Calculated properties

Calculations on YCuS2 (P63/mmc) with r²SCAN yield a density of 3.53 g/cm³, an energy above competing phases of 88 meV/atom and a cohesive energy of 5.00 eV/atom.
With r²SCAN, we obtain for Rh4Zn3Ge (P4/mmm) a density of 10.61 g/cm³, an energy above competing phases of 11 meV/atom, a cohesive energy of 4.31 eV/atom and a states at Fermi level of 0.28 per eV per atom.
With r²SCAN+U, we obtain for SrMgCrF7 (P21/c) a density of 4.07 g/cm³ and an energy above competing phases of 14 meV/atom.
Calculations on D024 TiPd3 (P63/mmc) with r²SCAN yield a density of 10.32 g/cm³, an energy above competing phases of -83 meV/atom, a cohesive energy of 4.90 eV/atom and a states at Fermi level of 0.31 per eV per atom.
With r²SCAN+rVV10, we obtain for NiV2Se4 (C2/m) a density of 6.13 g/cm³, an energy above competing phases of 14 meV/atom, a cohesive energy of 4.47 eV/atom and a states at Fermi level of 0.11 per eV per atom.
Calculations on MgSn2O5 (Cmcm) with r²SCAN+rVV10 yield a density of 5.50 g/cm³, an energy above competing phases of 69 meV/atom and a cohesive energy of 5.03 eV/atom.
Calculations on YCrB4 (Pbam) with revTPSS yield a density of 5.30 g/cm³ and a states at Fermi level of 0.02 per eV per atom. Experimentally, it has a density of 5.14 g/cm³ (YCrB4 type).
With r²SCAN, we obtain for ScRu2Al (Fm-3m) a density of 7.73 g/cm³, an energy above competing phases of 36 meV/atom, a cohesive energy of 5.65 eV/atom and a states at Fermi level of 1.00 per eV per atom.
Calculations on Ti5NbC5 (C2/m) with r²SCAN+rVV10 yield a density of 5.28 g/cm³, an energy above competing phases of 32 meV/atom, a cohesive energy of 7.28 eV/atom and a states at Fermi level of 0.34 per eV per atom.
With r²SCAN, we obtain for YAl3Ge3 (P63mc) a density of 4.25 g/cm³, a cohesive energy of 4.15 eV/atom and a states at Fermi level of 0.149 per eV per atom.
Calculations on NaZn(SO4)F (C2/c) with r²SCAN+rVV10 yield a density of 3.73 g/cm³, an energy above competing phases of -16 meV/atom and a cohesive energy of 4.24 eV/atom.
With r²SCAN, we obtain for LaMoGe3 (P63/mmc) a density of 7.57 g/cm³, an energy above competing phases of 10 meV/atom, a cohesive energy of 4.75 eV/atom and a states at Fermi level of 0.32 per eV per atom.